Calculated properties

| Formula | Space group | Method | Remark | Total magnetic moment per atom [μB/atom] |
|---|---|---|---|---|
| Zr2TaC2 | Fddd | DFT (r2SCAN) | - | 0.00 |
| nickel ultraphosphate | P-1, #2 | r²SCAN+U | the magnetic order is undecided | 0.12 |
| Tb3ThC2 | R-3m | vdW-DF3-opt2 | 4f moments left out | 0.00 |
| Pt3Sn2Sb4 | Pm | DFT-PBEsol | - | 0.00 |